We ran mBEEF on 2H-niobium disulphide and found that its density of states within about 0.4 eV of the Fermi level is 0.695 states/eV per atom.
We ran r2SCAN meta-GGA on a cobalt-on-iron substitution (Co_Fe) in manganese iron silicide MnFeSi2 [P4/mmm, #123] (1 in 8) and found that its density of states within about 0.4 eV of the Fermi level is 0.669 states/eV per atom.
When a tantalum-on-niobium substitution (Ta_Nb) (site 2 of 2) in ordered NbWS2.5Te1.5 [P3m1, #156] (1 in 6) is calculated with rVV10, the density of states within about 0.4 eV of the Fermi level is 0.504 states/eV per atom.
When a neutral Pd-on-Cu antisite (next to 3 Cu and 9 Pd) in Pd7Cu4In [P-1] (24-atom cell) is calculated with DFT (PBEsol) (remark: doubtful: the average over energy may be far from the value at the Fermi level itself, and can even change the other way), the density of states within about 0.4 eV of the Fermi level is 0.746 states/eV per atom.
When a zinc-on-nickel substitution (Zn_Ni) (next to 4 B, 4 Fe and 7 Ni) in iron nickel boride FeNi3B2 [C2, #5] (5.56% Zn) is calculated with r2SCAN meta-GGA, the density of states within about 0.4 eV of the Fermi level is 0.526 states/eV per atom, the spin polarisation near the Fermi level is -32.71 %, the net spin moment of the cell is 17.04 μB and the largest spin moment on one atom is 2.595 μB.
When a sulfur-on-oxygen substitution (S_O) in Y2AuP2O [C2/m, #12] (1 in 6) is calculated with DFT (PBEsol), the density of states within about 0.4 eV of the Fermi level is 0.115 states/eV per atom.
We ran DFT (PBEsol) on a neutral Sr vacancy (site 2 of 2) in Sr2NiCu [R3m] (28-atom cell) and found that its density of states within about 0.4 eV of the Fermi level is 0.698 states/eV per atom.
We ran TASK on C substituting for P (3-fold site) in AlB2N2P [P3m1] (12.5% C) (remark: doubtful: the k-mesh, or the interpolation on it, may be too coarse) and found that its density of states within about 0.4 eV of the Fermi level is 0.075 states/eV per atom.
When the Mn-Fe-Co-Ni compound MnFeCo2Ni4 [P-4m2, #115] is calculated with MS-B86bl, the density of states within about 0.4 eV of the Fermi level is 0.802 states/eV per atom, the spin polarisation near the Fermi level is -28.33 % and the largest spin moment on one atom is 3.420 μB.
When the scandium nickel gallium germanide Sc2Ni4GaGe3 [P-4m2, #115] is calculated with HSE06 hybrid DFT, the density of states within about 0.4 eV of the Fermi level is 0.442 states/eV per atom.
When a neutral aluminum-on-copper antisite (Al_Cu) (site 3 of 3) in Ca-Cu-Zn-Al compound Ca2Cu4Zn3Al [P-4m2, #115] (30-atom cell) is calculated with r2SCAN+D3(BJ), the density of states within about 0.4 eV of the Fermi level is 0.402 states/eV per atom.
When MgScZr [P4/nmm] is calculated with DFT (PBEsol), the density of states within about 0.4 eV of the Fermi level is 0.949 states/eV per atom.
When a substitutional yttrium dopant (Y_Au) in gold [Fm-3m, #225] (1 in 27) is calculated with AM05, the density of states within about 0.4 eV of the Fermi level is 0.330 states/eV per atom.
When a lead-on-niobium substitution (Pb_Nb) (7-fold site) in niobium selenide Nb5Se4 [I4/m, #87] (1 in 15) is calculated with DFT (PBEsol), the density of states within about 0.4 eV of the Fermi level is 0.534 states/eV per atom.
We ran r2SCAN meta-GGA on the barium lithium copper arsenide BaLiCuAs2 [P4/nmm, #129] and found that its density of states within about 0.4 eV of the Fermi level is 0.381 states/eV per atom.
When a silicon-on-aluminum substitution (Si_Al) (next to 3 Al, 3 Co, 3 Cu and 2 Ir) in Ir-Co-Cu-Al compound IrCo2Cu2Al5 [C2/m, #12] (1 in 15) is calculated with DFT-LDA, the density of states within about 0.4 eV of the Fermi level is 0.440 states/eV per atom.
We ran vdW-DF2 on the neutral titanium vacancy (V_Ti) in hafnium titanium silicide Hf2TiSi2 [P4/mbm, #127] (30-atom cell) and found that its density of states within about 0.4 eV of the Fermi level is 0.745 states/eV per atom.
We ran r2SCAN meta-GGA on the Sc-Rh-Ga-Al compound ScRhGaAl4 [P4/mmm, #123] and found that its density of states within about 0.4 eV of the Fermi level is 0.266 states/eV per atom.
When the neutral nickel vacancy (V_Ni) (13-fold site) in platinum nickel silicide PtNi3Si2 [P4mm, #99] (24-atom cell) is calculated with v2-sregTM, the density of states within about 0.4 eV of the Fermi level is 0.273 states/eV per atom.
We ran HSE06 hybrid DFT on La6Ir2PtNi [R3] and found that its density of states within about 0.4 eV of the Fermi level is 0.604 states/eV per atom.
We ran rev-vdW-DF2 on NbPd9Ag2 [P4/mmm] and found that its density of states within about 0.4 eV of the Fermi level is 0.846 states/eV per atom.
When the zirconium iridium nickel silicide Zr2IrNi3Si4 [P-4m2, #115] is calculated with SOGGA, the density of states within about 0.4 eV of the Fermi level is 0.423 states/eV per atom.
We ran HSE06 hybrid DFT on Bi substituting for P in Zr5Sn3P [P63/mcm] (1 in 4) and found that its density of states within about 0.4 eV of the Fermi level is 0.391 states/eV per atom.
When Hg substituting for Al (site 1 of 2) in TiNbAl2 [I-4m2] (1 in 18) is calculated with DFT (PBEsol), the density of states within about 0.4 eV of the Fermi level is 0.654 states/eV per atom.
We ran r2SCAN+SOC on the Sr-Pt-Ga-Sn compound Sr2Pt3Ga4Sn [P-4m2, #115] and found that its density of states within about 0.4 eV of the Fermi level is 0.439 states/eV per atom.
We ran DFT (PBEsol) on Au substituting for Ni in CoNi [P-6m2] (8.33% Au) and found that its density of states within about 0.4 eV of the Fermi level is 1.100 states/eV per atom, its spin polarisation near the Fermi level is -70.78 %, its net spin moment of the cell is 28.17 μB and its largest spin moment on one atom is 1.788 μB.
We ran r2SCAN+rVV10 on a neutral aluminum-on-niobium antisite (Al_Nb) in niobium tungsten aluminum carbide NbWAlC [P-3m1, #164] (32-atom cell) and found that its density of states within about 0.4 eV of the Fermi level is 0.376 states/eV per atom.
We ran r2SCAN meta-GGA on a neutral gold-on-silver antisite (Au_Ag) (site 1 of 2) in Pd-Au-Ag compound PdAuAg6 [P-6m2, #187] (24-atom cell) and found that its density of states within about 0.4 eV of the Fermi level is 0.268 states/eV per atom.
When Ag substituting for Ti in L12 TiIr3 [Pm-3m] (1 in 8) is calculated with DFT (PBEsol), the density of states within about 0.4 eV of the Fermi level is 0.819 states/eV per atom.
We ran r2SCAN meta-GGA on Ti substituting for V in NbVFe2 [P4/mmm] (1 in 8) (remark: doubtful) and found that its density of states within about 0.4 eV of the Fermi level is 0.820 states/eV per atom, its spin polarisation near the Fermi level is 19.37 %, its net spin moment of the cell is 18.36 μB and its largest spin moment on one atom is 2.308 μB.
When the uranium iron silicide UFeSi [Pnma, #62] is calculated with DFT (PBEsol), the density of states within about 0.4 eV of the Fermi level is 1.546 states/eV per atom.
We ran HSE06 hybrid DFT on ordered Mg0.5Zn0.25Hg0.25F [P2/m, #10] and found that its density of states within about 0.4 eV of the Fermi level is 0.095 states/eV per atom.